Formula & System & Method & Remark & Lower bound on the orders of magnitude by which uptake is faster on Mo(110) than on SiOCH at 150 °C & Maximum log10 ratio of uptake rates, Mo(110) over SiOCH, at 150 °C (upper bound) \\
\hline
bare Mo(110) versus methylated amorphous SiO2 (a model of SiOCH), with 2.8 Si-CH3 and 1.4 OH per nm² & initial uptake of bis(ethylcyclopentadienyl)ruthenium after the inhibitor pyridine (100 Pa; a full layer wherever it stays), precursor at 10 Pa & transition-state theory on rev-vdW-DF2//r²SCAN+rVV10 (no better than guessing on published processes) & this method missed its lab check on sticking probabilities; first steps on ideal surfaces, not a film's selectivity; one patch of a glass that a learned potential made; the limits are for a further step that takes 1 s or no time; the slab may have a lower form; this approach missed its lab check on selectivity; uptake on Mo(110) may be too high; uptake on SiOCH may be too high & 0.9 & 3.9 \\